Calculated properties

Within r2SCAN+rVV10, TiN(100) slab, initially bare, with I surface coverage of 5.6 atoms per square nanometre (A = 0.71 nm² per surface cell) (remark: from a provisional projection) is found to have a mean I-Ti ICOHP for added I bonded to 1 Ti of -3.64 eV and an ICOBI bond index of the I–Ti bonds, averaged over added I with Ti coordination number 1 of 0.93.
An N atom (in N2; bonded to N, and to Cu of the surface) of reacted N2O (split into N2 (on Cu) and O (on Cu)) on pristine Cu(100) (areal coverage of 0.99 per square nanometer) was studied in r2SCAN ΔSCF on r2SCAN+rVV10 geometries (remark: not checked against measurements; other products may be lower), where its N 1s XPS BE shift (ref. N bonded to N in N₂O gas, adsorbate-free surface WF added) equals -3.28 eV, its nitrogen 1s binding energy shift excluding final-state relaxation (measured from N bonded to one neighbouring N in N₂O vapour, aligned to the vacuum level by adding the adsorbate-free work function) equals 1.34 eV and its final-state term of the N 1s CLS (ref. N bound to N in gas-phase N₂O, adsorbate-free surface WF added) equals -4.62 eV.
Within PBEsol on HSE06 geometries, a substitutional Ag impurity at the Zn site neighboring a substitutional N impurity at the O site (Ag_{Zn}–N_{O}) in wurtzite ZnO (charge +1, spin 1/2, about Cs symmetry, nucleus: Ag with 1 N at 2.12 Å, 2 O at 2.32 to 2.33 Å and 1 Zn at 2.71 Å, part of the defect, 2.12 Å from the atom with the most spin) (remark: this charge is never the stable one; the ground state is unsure) is found to have a spin-up minus spin-down electron count in the atom's Voronoi cell of 0.020 electrons.
Within RPBE ΔSCF on r2SCAN+rVV10 geometries, a C atom (in C7H9Ru; bonded to 3 C and Ru) of the adsorbed product of the step Ru(EtCp)2 → Ru(EtCp)* + EtCp* on pristine Ru(0001) (areal coverage of 0.99 per square nanometer) (remark: its lab check passed, but had no case like this; the product may have lower forms) is found to have a C 1s binding energy (referenced to the Fermi level, calibrated to one measured line) of 284.54 eV.
the SiO₂/4H-SiC(11̄00) interface with one nearby Si atom replaced by C (2.1 Å into the 4H-SiC from interface 2, at a site bonded to 4 C, Fermi level at the VBM of 4H-SiC, against graphite and Si) was studied in HSE06 (remark: one site in one model; not checked against measurements), where its defect formation energy in charge state 0 equals 3.44 eV.
Within HSE06, a substitutional Rh impurity at the Ga site (Rh_{Ga}) in zinc-blende GaP in F4̄3m (each chemical potential set to the energy per atom of the pure element) (remark: a hybrid suits this metal reservoir poorly; not checked against measurements) is found to have a formation energy with the Fermi level at midgap of 1.42 eV, an equilibrium charge state for a mid-gap Fermi level of 0.00 e, a defect formation energy at the valence band maximum (q = +1) of 1.01 eV, a defect formation energy at the valence band maximum (q = 0) of 1.42 eV, a defect formation energy at the valence band maximum (q = -1) of 2.64 eV and a defect formation energy at the valence band maximum (q = -2) of 4.24 eV.
A substitutional F impurity at the O site neighboring a missing O atom (F_{O}–v_{O}) in alpha-quartz GeO₂ in P3₁21 (charge 0, spin 1/2, about C1 symmetry, nucleus: F with 1 Ge at 1.73 Å, part of the defect, 3.17 Å from the atom with the most spin) was studied in HSE06 (remark: this charge is never the stable one), where its spin-up minus spin-down electron count in the atom's Voronoi cell equals 0.008 electrons and its atomic p spin population ρ_p (PAW sphere) equals 0.001 electrons.
Within HSE06, a substitutional In impurity at the Hf site neighboring a substitutional Ta impurity at the Hf site (In_{Hf}–Ta_{Hf}) in monoclinic HfO₂ in P2₁/c (charge -1, spin 1/2, about C1 symmetry, nucleus: Hf with 7 O at 2.05 to 2.25 Å, 3.43 Å from the atom with the most spin) (remark: hardly checked against measurements for such a metal; the isotropic part lacks core polarization) is found to have an isotropic hyperfine coupling constant of ¹⁷⁷Hf of 7.34 MHz and a dipolar ¹⁷⁷Hf hyperfine coupling constant T (A∥ = a_iso + 2T) of 0.25 MHz.
A substitutional Os impurity at the Al site (Os_{Al}) in 2H-AlN (charge -2, spin 3/2, about C3v symmetry, nucleus: Al with 4 N at 1.83 to 1.91 Å, 3.36 Å from the atom with the most spin, mean of 3 alike) was studied in r2SCAN on HSE06 geometries, where its e²qQ/h of ²⁷Al equals -4.59 MHz and its spin-up minus spin-down electron count in the atom's Voronoi cell equals 0.012 electrons.
Within optB88-vdW//rev-vdW-DF2, the reaction SiH2Cl2* → SiH2Cl* + Cl* on Ni/Si-terminated NiSi(111) precovered with 1.9 Me-amd per nm² (1.54 nm² cell, Me-amd: N,N'-dimethylacetamidinate) (remark: not checked against measurements; an adsorbed state may be short-lived; the layer rearranges into a higher form than its reference, and a lower one may exist; the search may have missed a lower arrangement of the layer) is found to have a reaction energy with each species adsorbed separately of -0.97 eV.
Within HSE06, Y on Al's site next to Zn on Al's site in alpha-Al2O3 in R-3c (charge +1, spin 1, about C1 symmetry, nucleus: Zn with 4 O at 1.87 to 2.05 Å, part of the defect, 2.51 Å from the atom with the most spin) (remark: the isotropic part lacks core polarization) is found to have a smallest-magnitude principal value of the ⁶⁷Zn hyperfine tensor of -10.5 MHz, a zinc-67 hyperfine interaction along the principal axis of intermediate coupling strength of -11.0 MHz and a ⁶⁷Zn A-tensor principal value (largest by magnitude) of -13.2 MHz.
the reaction Rh(acac)2* + O* → Rh(acac)* + CH3C(O)2CHC(CH3)O* on Rh(100) (acac: acetylacetonate) was studied in rev-vdW-DF2 (remark: the barrier may be too low, as DFT didn't follow the whole path; DFT didn't follow the whole path), where its transition-state Rh–O bond length for the bond being broken equals 3.45 Å, its length of the forming C-O bond in the transition state equals 1.77 Å, its magnitude of the TS imaginary frequency with the slab atoms held fixed equals 346 1/cm, its net charge on the adsorbate at the saddle point (Bader partitioning) equals -1.17 e and its ΔE_ZPE‡ for the forward reaction equals 0.00 eV.
Within optB88-vdW//rev-vdW-DF2, OH* on Al/Rh-terminated RhAl(110) precovered with 8.9 O*/nm² (lateral cell area: 1.01 nm²) (remark: the same calculation in rev-vdW-DF2 missed its lab check on clean surfaces; the surface itself rearranges; may include a further rebuilding of the surface) is found to have an E_f (vs. H₂O(g), H₂(g)) of -1.09 eV and a weakening of adsorption relative to the clean surface (positive if weaker) of -0.33 eV.
Within r2SCAN on r2SCAN+rVV10 geometries, the adsorbed product of the step O-Ru(EtCp)* + O3 → O-Ru(EtCpO3)* (earlier: Ru(EtCp)(dmpd) binds at O-H and loses dmpd as Hdmpd; dmpd = 2,4-dimethylpentadienyl) on (101)-oriented α-cristobalite SiO₂ with a single-silanol surface concentration of 4.9 × 10¹⁴ cm⁻² (areal coverage of 0.61 per square nanometer) (remark: the product may have lower forms) is found to have a vacuum level (VL) shift due to the adsorbate, referenced to the adsorbate-free surface of -0.18 eV.
the reaction 3 HfN(s) + (CH3)3CNH2(g) → Hf3N4(s) + 5/4 C(s) + 11/4 CH4(g) was studied in rev-vdW-DF2 (remark: not checked against measurements), where its ZPE-uncorrected reaction energy (electronic energies only) equals -1.44 eV, its free energy change of the reaction at 200 °C, 1 bar of each gas equals -2.64 eV, its free energy change of the reaction at 300 °C, 1 bar of each gas equals -2.84 eV and its free energy change of the reaction at 400 °C, 1 bar of each gas equals -3.03 eV.
A substitutional N impurity at the O site (N_{O}) in ordered Hf₀.₅Zr₀.₅O₂ in Pc (O position, neighbour shell 2 Hf + 1 Zr averaging 2.11 Å, spin moment 1 μB at q = 0, 0 μB at q = -1, metastable at q = -1) was studied in r²SCAN (remark: one charge is never the lowest (negative U)), where its ΔQ in the one-dimensional configuration coordinate diagram (0/-1) equals 2.69 amu^½ Å and its largest atomic displacement between the 0 and -1 charge states equals 0.12 Å.
Within r²SCAN, an N vacancy near the interface of SiO2 on Si3N4 (model 2) (within a-Si₃N₄, 6.3 Å beyond interface 2, first shell of 3 Si) (remark: one site in one model; the defect moves or rebonds away from this site; not converged with the cell's size; the same calculation in HSE06 missed its lab check) is found to have a defect effective U parameter centered on charge state -1 of 1.31 eV and a defect effective U parameter centered on charge state -2 of 0.07 eV.
solid Hf(C11H19O2)4 (C11H19O2 has SMILES CC(C)C(=O)C=C([O-])CC(C)(C)C) (molecular crystal, space group C2/c, 2 formula units per primitive cell) was studied in r2SCAN-D4//rev-vdW-DF2 (remark: the same calculation in rev-vdW-DF2 missed its lab check on differences between like compounds; melting and decomposition are ignored; this method overstates metal-organics' vapor pressures, on average over tenfold; a very soft mode may overstate the entropy and pressure), where its decadic logarithm of the saturation pressure p_sat in Pa at 25 °C equals -7.5.
The reaction NH3(g) → NH2* + H* (dissociative adsorption; NH2 goes to the In atom and H to the N atom) at two top atoms that face each other across a trough (bare In and bare N) on bare InN(101̄0) (lateral cell area of 1.61 nm²) was studied in r2SCAN+rVV10 (remark: this method missed its lab check on barriers), where its activation barrier from the adsorbed state equals 0.13 eV, its apparent activation energy (TS relative to the separated reactants) equals -1.35 eV and its activation energy for the back reaction equals 0.32 eV.
Within r²SCAN, an In atom (bonded to 6 O; 2.87 Å from the defect) at interstitial H (charge +1; as a hydroxyl; nearest metals Zn at 2.3 Å, In at 2.5 Å, In at 2.6 Å, In at 2.8 Å and In at 2.9 Å) in indium zinc oxide (amorphous, 1 In per 2 Zn) (remark: such values missed their lab check, which had only other elements; a learned potential made the glass) is found to have a C_Q (e²qQ/h) of ¹¹⁵In of 213 MHz and an EFG asymmetry parameter η of 0.61.
A Zn atom (bonded to 3 O at 1.99 to 2.10 Å and 1 Ga at 2.46 Å; 1.8 Å from the defect's centre; 3.9 Å into the amorphous InGaZnO4 from the interface) at an O vacancy (charge 0; 3.9 Å into the amorphous InGaZnO4 from the interface) in a stack of amorphous InGaZnO₄ capped with amorphous Al₂O₃ was studied in PBEsol ΔSCF on HSE06 geometries (remark: atoms' shifts narrowly missed their lab check; one small model of the interface; includes a wider rearrangement of the stack), where its Zn 2p BE shift (reference: mean peak position inside the amorphous InGaZnO₄, defect absent) equals -0.15 eV, its zinc 2p chemical shift excluding final-state screening, referred to the average photoemission line inside the amorphous InGaZnO₄ film without the defect equals 0.54 eV and its final-state contribution to the Zn 2p core-level shift relative to the mean line inside defect-free amorphous InGaZnO₄ equals -0.69 eV.
Within PBE0-D3(BJ) on r2SCAN+rVV10 geometries, the reaction Al-O + HBr → Al-Br + H-O of one molecule with one Al-O bond in Al₃O₃N (amorphous) (one site chosen for a low TS energy: bond length 1.95 Å, Al under attack bound to 4 O and 1 N, departing O bound to 3 Al at 109° and 138° from the bond) (remark: the same calculation in r2SCAN+rVV10 missed its lab check on reaction energies; a learned potential made the glass; other bonds change too; the search is unsure in glasses with a metal; the molecule falls apart with no barrier) is found to have a ΔE_rxn (vs. free molecule + empty glass, negative = favourable) of 0.87 eV.
Within r2SCAN on r2SCAN+rVV10 geometries, the reaction Ti-O + CH3OH → Ti-OCH3 + H-O of one molecule with one Ti-O bond in TiO₂ (amorphous) (attack at the Ti of one TiO6 unit, 1.95 Å bond taken as typical, leaving O shared by 3 Ti at 107° and 135° to this bond) (remark: barely checked against measurements; a learned potential made the glass; other bonds change too; probably about 0.2 eV too low, to judge by coupled cluster on molecules; the search is unsure in glasses with a metal; the attacked bond doesn't fully break; a higher saddle may lie on the way) is found to have a ΔE‡ (relative to the separated gas molecule and glass) of 4.28 eV.
the reaction WH2Cp2(g) + 2 NH3(g) → W(s) + 4 C2H4(g) + 2 HCN(g) was studied in optB88-vdW//rev-vdW-DF2 (remark: this method missed its lab check, putting depositions too far uphill), where its ZPE-uncorrected reaction energy (electronic energies only) equals 3.31 eV, its free energy change of the reaction at 200 °C, 1 bar of each gas equals 0.49 eV, its free energy change of the reaction at 300 °C, 1 bar of each gas equals -0.06 eV and its free energy change of the reaction at 400 °C, 1 bar of each gas equals -0.59 eV.
Within PBEsol, orthorhombic Pca2_1 HfO₂:Ca (3.12% of cation sites) with compensating vacancies on 1.56% and additional uncompensated vacancies on 3.12% of the O sites (no applied stress, one quasirandom Hf₃₁CaO₆₁ supercell, single-domain homogeneous reversal by way of the T phase (P4_2/nmc)) (remark: the same calculation in r2SCAN+rVV10 missed its lab check; probably an upper bound; real films switch at far lower fields) is found to have an intrinsic coercive field from max. dE/dP along the path, forward switching of 16.8 MV/cm and a homogeneous-switching coercive field from the path's steepest slope, backward of 15.1 MV/cm.
A C atom (in C3H9Si; bonded to 3 H and Si; one of 3 alike) of reacted SiHMe3 (split into C3H9Si (on O) and H (on Ga)) on bare (010) face of beta-Ga₂O₃ (areal coverage of 0.73 per square nanometer) was studied in HSE06 ΔSCF on r2SCAN+rVV10 geometries (remark: not checked against measurements; the surface is metastable, as it has a lower form; other products may be lower), where its core-level C 1s binding-energy shift (relative to C bonded to 3 H and Si in gaseous SiHMe3) equals -0.15 eV.
A substitutional Rh impurity at the Si site (Rh_{Si}) in NiSi₂ in Fm3̄m was studied in RPBE on r2SCAN geometries (remark: not checked against measurements; may not be converged with the cell's size), where its Rh impurity formation energy, referenced to bulk Rh and bulk Si equals -0.77 eV.
Within HSE06, a V_O–2H complex near the a-SiO₂/β-Ga₂O₃(2̄01) interface (interface 1, 1.0 Å deep in β-Ga₂O₃) (remark: one site in one model; the passivant doesn't stay bonded at the defect; includes a wider rearrangement of the stack; its depth differs with its charge; this method missed its lab check) is found to have a thermodynamic transition level ε(+4/+2) relative to the β-Ga₂O₃ VBM of 2.27 eV.
An O atom (bonded to 3 Zr at 2.02 to 2.12 Å; 2.7 Å from the defect's centre; 4.3 Å into the amorphous ZrO2 from the interface) at an O vacancy (charge +1; spin moment 1 μB; 5.6 Å into the amorphous ZrO2 from the interface) in a stack of amorphous Al₂O₃ capped with amorphous ZrO₂ was studied in r2SCAN ΔSCF on HSE06 geometries (remark: atoms' shifts narrowly missed their lab check; one small model of the interface; the mean of any spin-split line; includes a wider rearrangement of the stack), where its XPS binding-energy shift of O 1s from the same atom's defect-free value equals 0.15 eV.
The reaction Al(CH3CN)* + CH3CN(g) → Al(CH3CN)2* at a top Al atom (originally bonded to 6 F) on α-AlF3(01-12) at its sixfold site (1.92 nm² cell) was studied in HSE06-D3(BJ)//r2SCAN+rVV10 (remark: not checked against measurements; a state may be metastable), where its reaction energy for uptake of the ligand equals 0.17 eV.
Within PBEsol on HSE06 geometries, a substitutional Ir impurity at the Ti site (Ir_{Ti}) in antiferrodistortive SrTiO₃ (charge 0, spin 1/2, about C1 symmetry, nucleus: Ti with 6 O at 1.88 to 2.03 Å, 3.91 Å from the atom with the most spin, mean of 2 alike) (remark: not checked against measurements; some of the distortion may be the host's own) is found to have a quadrupole coupling constant eQV_zz/h for titanium-47 of -6.62 MHz.
a shorted capacitor of tetragonal (P4mm) BaTiO3 (001) on SrO-ended SrRuO3(001) and under Au(001) (17 cation planes thick, ending in TiO2, cubic perovskite SrRuO3 and fcc Au strained to fit the film, abrupt single-domain model, polarized away from the top interface) was studied in PBEsol with a finer k-mesh on r2SCAN+rVV10 geometries (remark: the same calculation in HSE06 missed its lab check; sensitive to the k-mesh; a band edge is near the Fermi level in r2SCAN+rVV10, so carriers may spill into the film), where its n-type Schottky barrier with polarisation pointing away from the interface equals 0.19 eV, its n-type SBH (polarization into the interface) equals 0.03 eV, its hole Schottky barrier height with polarization pointing away from the interface equals 1.64 eV and its E_F − E_V at the interface that the polarisation points towards equals 1.80 eV.